MoAl5 (C2/c), Mn substituting for Mo, 1 in 6 by DFT-r2SCAN => unit-cell edge length a 8.467 Å, lattice constant b 4.887 Å, c lattice constant 9.197 Å, mean dopant–neighbour distance over the 12 closest atoms 2.757 Å, relative change in volume per atom -0.413 %